Simulation summary

When NH4IO3 (Pna21) is measured, the density is 3.42 g/cm³ (298 K). Calculations on NH4IO3 (space group R3) with r2SCAN+D4 yield a crystal density of 3.46 g/cm³ and an energy relative to the most stable decomposition products of 236 meV per atom.

Calculations on UZr2 (space group P-6m2) with DFT-r2SCAN (remark: the crystal is unstable) yield an exothermicity of the reaction with ice of 6.79 eV per molecule.

Calculations on 12R-Ba4Mn3O12Pr with DFT-r2SCAN (remark: 4f moments left out; the magnetic order is undecided) yield a largest local moment of 2.43 μB, a Js of 0.00 T, a Fermi-level spin polarization magnitude of 0.0 % and an energy gain of the FM state over the most stable alternative spin configuration of -1 meV per magnetic atom.

Calculations on BrGeI4 (space group P-1) with r2SCAN+D4 yield a formation energy from the elements of -0.26 eV atom⁻¹.

Experimentally, CsPbF3 (Pm-3m) has a density of 6 g/cm³. Calculations on CsPbF3 (space group R3c) with DFT-r2SCAN yield a crystal density of 5.97 g/cm³, an energy relative to the most stable decomposition products of -30 meV per atom and an atomization energy per atom of 3.93 eV atom⁻¹.

With r2SCAN+rVV10, we obtain for V2O5 (vanadium pentoxide) (space group P21/m) a modulus of rigidity (G) of 29 GPa and a tensile modulus of 74 GPa.

Calculations on Hf3Ti2Pt3C (hafnium titanium platinum carbide) (space group P4/mmm) with DFT-r2SCAN yield a formation energy from the elements of -0.92 eV atom⁻¹.

Experimentally, CdO (cubic, Fm-3m) has a formation enthalpy of -258.4 kJ/mol (298 K). With r2SCAN+rVV10, we obtain for CdO (cadmium oxide) (space group F-43m) a formation energy from the elements of -1.18 eV atom⁻¹.

Calculations on RbK3Cl4 (space group Pm-3m) with DFT-HSE06 yield a calculated bandgap of 6.30 eV.

Calculations on LiDyTe2 (lithium dysprosium telluride) (space group P2/m) with r2SCAN+rVV10 yield a volume per atom of 30.6 Å^3/atom.

Calculations on B4F2O5 (space group Cmc21) with DFT-r2SCAN yield a clamped-ion permittivity ε∞ computed with the r2SCAN functional of 2.43.

With DFT-r2SCAN, we obtain for intermetallic Zr2Co2In (space group P4/mbm) a magnetic moment of 0.00 μB per atom.

Calculations on Li3Cr5Te8 (lithium chromium telluride) (space group R-3m) with DFT-PBE yield a formation energy from the elements of -0.36 eV atom⁻¹.

Calculations on Li5Mn3Sb4 (lithium manganese antimonide) (space group P-43m) with DFT-r2SCAN yield a volume per atom of 22.6 Å^3/atom.

Calculations on TiV4O6 (titanium vanadium oxide) (space group P-31m) with r2SCAN+U yield a calculated min. direct gap of 1.19 eV.

With DFT-r2SCAN, we obtain for B2GeMo2 (space group Cmcm) a magnetic moment of 0.00 μB per atom.